Calculated properties

Calculations on Cr3C [Pnma] with r2SCAN meta-GGA yield a density of states N(E) averaged over approximately E_F ± 0.4 eV of 0.765 states/eV per atom, a polycrystalline shear modulus in the Voigt-Reuss-Hill approximation of 156.3 GPa, an aggregate Young's modulus Y (VRH) of 401.4 GPa, a Voigt-Reuss-Hill Poisson ratio ν_VRH of 0.284, a polycrystalline P-wave velocity of 8.427 km s⁻¹ and a transverse wave speed c_T in a polycrystalline solid of 4.627 km s⁻¹.
With DFT (PBEsol), we obtain for Mo₂WCo₅Ni₄ [Pmm2] a density of states N(E) averaged over approximately E_F ± 0.4 eV of 1.129 states/eV per atom.
Calculations on MoPdS₄ [P2₁/c] with optB88-vdW yield a density of states N(E) averaged over approximately E_F ± 0.4 eV of 0.578 states/eV per atom.
With r2SCAN meta-GGA, we obtain for Fe₇Co₅PtNi [P4mm] (at a pressure of 5 GPa) a density of states N(E) averaged over approximately E_F ± 0.4 eV of 0.649 states/eV per atom, a spin polarization ratio near the Fermi energy of -61.45 % and a largest on-site spin moment of 3.107 μB.
Calculations on Ca₈Ni₃Pt [Pm] (-2.4% uniaxial strain parallel to [001]) with v2-sregTM yield a density of states N(E) averaged over approximately E_F ± 0.4 eV of 0.757 states/eV per atom.
Calculations on AuCu₂Sn₃ [P6₃/mmc] with DFT-LDA yield a density of states N(E) averaged over approximately E_F ± 0.4 eV of 0.329 states/eV per atom.
Calculations on LuPd₃Au [P1] with r²SCAN+D3(BJ) yield a density of states N(E) averaged over approximately E_F ± 0.4 eV of 0.481 states/eV per atom.
With r2SCAN meta-GGA, we obtain for AuIn₂ [Pnma] (under biaxial strain of -3% in the (001) plane, other dimensions fixed) a density of states N(E) averaged over approximately E_F ± 0.4 eV of 0.350 states/eV per atom, an E_strain of 20.19 meV atom⁻¹ and an average in-plane stress (tensile positive) of -5.190 GPa.